DFT results

Task: estimate the PBE result for R8 Si.
Answer: transverse speed of sound in a polycrystal 4.943 km/s and elastic Debye temperature 617.0 K
Experimentally, Si (Fd-3m) has a transverse speed of sound of 5.34 km/s and a Debye temperature of 649 K (0 K, from elastic constants).

Q: What does PBEsol give for InGaAlN3 (space group Cm)?
A: The transverse speed of sound in a polycrystal is 3.923 km/s and the elastic Debye temperature is 564.5 K.